DFT results

Co4NiGa5 in P4/m
functional: DFT-r2SCAN
spin-spiral stabilization energy relative to the most stable collinear configuration: 0.0 meV per magnetic atom
spin rotation per unit length along the spiral propagation direction: 0 ° per nm
angular deviation δθ from collinearity for the nearest twisted spin pair in the magnetic spiral: 0.00 degrees